First-principles data

We ran RPBE//rev-vdW-DF2 on the reaction Ru(MeCp)2* + H* → Ru(MeCp)* + MeCpH* on Ru(0001) (MeCpH: 1-methylcyclopentadiene) (remark: the path may rise further; only an estimate, as no saddle converged) and found that its activation barrier with respect to the separately adsorbed reactants is 1.74 eV.
We ran RPBE//rev-vdW-DF2 on the reaction IrCp(CO)2* + O* → Ir(CO)2* + cyclo[CH(O)CHCHCHCH]* on Ir(111) (remark: the saddle is only one stage's, and another may be higher; DFT didn't follow the whole path) and found that its activation barrier with respect to the separately adsorbed reactants is 1.31 eV.
We ran rev-vdW-DF2 on the reaction Mo((CH3)3CN)2Cl2* + O* → Mo(CH3C(CH2)(CH3)N)((CH3)3CN)Cl2* + OH* on Mo(110) (remark: this method missed its lab check) and found that its activation barrier with respect to the separately adsorbed reactants is 1.31 eV.
We ran RPBE//rev-vdW-DF2 on the step from cyclo[C(CHCH)CCHCHCH]* and O* (initial state) to cyclo[C(CCH)CCHCHCH]* and OH* (final state) on the Rh(211) facet and found that its activation barrier with respect to the separately adsorbed reactants is 1.48 eV.